DFT (PBEsol) gives the (0001) TiTa₂ surface [P3̄m1, trigonal] (8.5 Å thin film) a density of states within about 0.2 eV of the Fermi level of 1.671 states/eV per atom. DFT (PBE) gives SrCuO2 [Cmcm] a density of states within about 0.2 eV of the Fermi level of 0.176 states/eV per atom. RPBE gives the (100) MoGeSi surface [Cmmm, orthorhombic] (9.3 Å thin film) a density of states within about 0.2 eV of the Fermi level of 0.561 states/eV per atom. vdW-DF-C09 predicts that the (001) rock salt TiC surface (12.9 Å thin film) has a density of states within about 0.2 eV of the Fermi level of 0.135 states/eV per atom. PW91 predicts that a (100)-oriented film of CoNi₃Si₄ (ca. 8 Å thick, in the ordered crystal's own setting) has a density of states within about 0.2 eV of the Fermi level of 0.477 states/eV per atom. DFT (PBE) gives Ga2PSb [P3m1] a density of states within about 0.2 eV of the Fermi level of 0.057 states/eV per atom. DFT (PBE) predicts that the (100) TiSi surface [Cmmm, orthorhombic] (10.8 Å thin film) (remark: doubtful) has a density of states within about 0.2 eV of the Fermi level of 0.633 states/eV per atom. DFT-LDA gives the (0001) Rh₃Al surface [P6₃/mmc, hexagonal] (6.5 Å thin film) a density of states within about 0.2 eV of the Fermi level of 1.353 states/eV per atom. PW91 predicts that BeHg₂Zn [P2₁, monoclinic] has a density of states within about 0.2 eV of the Fermi level of 0.276 states/eV per atom. PBE+D3(BJ) predicts that the (010) Ba₂CuO₃ surface [Immm, orthorhombic] (4.1 Å thin film) has a density of states within about 0.2 eV of the Fermi level of 0.768 states/eV per atom. vdW-DF-cx predicts that the (11-20) surface of ZrTa2C3 [P-3m1] (9.6 Å film) has a density of states within about 0.2 eV of the Fermi level of 0.350 states/eV per atom. DFT (PBE) predicts that the (110) surface of TiNiCu [I4mm] (10.8 Å film) has a density of states within about 0.2 eV of the Fermi level of 0.589 states/eV per atom.